First-principles data

Within Boltzmann equation in r²SCAN+U+rVV10, VF4 in P2_1/c (remark: without scattering by spins) is found to have a lowest directional κL at 300 K (r2SCAN+U, phonon BTE) of 1.11 W/m·K, a lattice thermal conductivity anisotropy ratio κ_max/κ_min at 300 K (dispersion-corrected r2SCAN+U) of 3.6 and an orientation-averaged phonon thermal conductivity at T = 300 K from r²SCAN+U Boltzmann transport calculations of 2.62 W/m·K.